Task: estimate the DD-RSH-CAM result for B on Si's site in HfSiO4 (space group I41/amd) (remark: this method missed its lab check).
Answer: lowest value of q among the stable charge states -1 e

Q: What does transition-state theory on rev-vdW-DF2//r2SCAN+rVV10 give for the reaction OctSH → C8H17S* + H* (by S-H scission, opening one of the surface's Si-N bonds; OctSH = 1-octanethiol) on amorphous Si₃N₄ surface with 4.3 NH₂ nm⁻² and 4.3 NH nm⁻² (10 Pa gas pressure, 2.33 nm² cell) (remark: this method missed its lab check on sticking probabilities; its edge-sharing tetrahedra may be unusually reactive; one patch of a glass that a learned potential made; the product can fall back, so it assumes a further step that takes 1 s; the slab has a lower form; with estimated vibrations)?
A: The log10 of net reaction events per site per second at 150 °C, disregarding competing reactions is -10.4, the log10 of net reaction events per site per second at 250 °C, disregarding competing reactions is -11.5, the log10 of net reaction events per site per second at 350 °C, disregarding competing reactions is -12.3 and the log10 of net reaction events per site per second at 450 °C, disregarding competing reactions is -12.9.

Q: What does ωB97M-V/SMD//B3LYP-D4 with no outer waters and a literature proton hydration energy give for the reaction [Ca(HO₂)(H₂O)₆]⁺(aq) ⇌ [Ca(HO₂)(OH)(H₂O)₅](aq) + H⁺(aq) (ligand, in any protonation state: peroxide) (remark: this method missed its lab check; the method's mean absolute error on like measurements is 4.1 log units)?
A: The −log₁₀ K_a (T = 25 °C) is 16.1 and the standard-state reaction Gibbs free energy (25 °C) is 91.8 kJ mol⁻¹.

Q: What does r2SCAN+rVV10 give for AlMe2Cl adsorbed on GaN(10-10), with one NH2 on each top Ga and one H on each top N (coverage 1.01 × 10¹⁴ cm⁻², molecular state)?
A: The d_min(Al_ads-N_surf) is 1.97 angstrom, the shortest H···Cl hydrogen-bond distance (surface N-H donor) is 2.50 angstrom, the largest Al-Cl bond length change upon adsorption is 0.109 angstrom and the largest Al-C bond length change upon adsorption is 0.027 angstrom.